According to rev-vdW-DF2, O substituting for P (site 1 of 2) in BP [P3m1] (1 in 18) has a substitutional energy of -0.05 eV.
At the PET-MAD-S 1.6 (machine-learned potential) level, a substitutional gallium impurity at the cadmium site in CdHgSe2 [#156] (1/9 substitution) shows a substitutional energy of 0.07 eV.
At the SevenNet-0 (machine-learned potential) level, a substitutional nitrogen impurity at the oxygen site (next to 2 Hf and 1 Ti) in HfTiO4 (hafnium titanate) [#119] (1/20 substitution) shows a substitutional energy of 4.70 eV.
According to PBE, Mo substituting for Re in ReRu3 [P63/mmc] (1 in 6) has a substitutional energy of 0.05 eV.
According to r²SCAN+D3(BJ), a substitutional phosphorus impurity at the sulfur site (next to 3 Ti) in MoS4Ti [#187] (1/16 substitution) has a substitutional energy of 2.45 eV.
According to r2SCAN, P substituting for Ge in Si3C2Ge [I-4m2] (1 in 5) has a substitutional energy of -1.04 eV.
At the PBE level, a substitutional tin impurity at the scandium site in Cu2GaO4Sc [#164] (1/4 substitution) shows a substitutional energy of 6.52 eV.
At the LDA level, a substitutional copper impurity at the mercury site (site 1 of 3) in Cd3Hg3STe5 [#8] (1/9 substitution) (remark: doubtful: it includes the strain energy of another functional's geometry) shows a substitutional energy of 0.47 eV.
According to PET-OMat-S (machine-learned potential), a substitutional manganese impurity at the iron site in Al9BaFe2 [#191] (1/4 substitution) has a substitutional energy of 0.65 eV.
According to r2SCAN, a substitutional mercury impurity at the zinc site (site 3 of 3) in Mg3S5SeZn3 [#156] (1/9 substitution) has a substitutional energy of 1.49 eV.
According to LDA, a substitutional bismuth impurity at the titanium site in a sheet of Cl2P2TiZr (1/6 substitution) (remark: doubtful: it includes the strain energy of another functional's geometry) has a substitutional energy of 3.14 eV.
According to r2SCAN, a substitutional arsenic impurity at the tellurium site in Be4SeTe3 [#215] (1/12 substitution) (remark: doubtful) has a substitutional energy of 1.22 eV.